compound  space group  case  functional  density of states N(E) averaged over approximately E_F ± 0.4 eV [states/eV per atom]
Ni2PCl  P4mm, No. 99  -  DFT-LDA  0.762
HfMoN2  P-3m1  P-3m1 order with 8% unlike pairs  DFT-LDA  0.417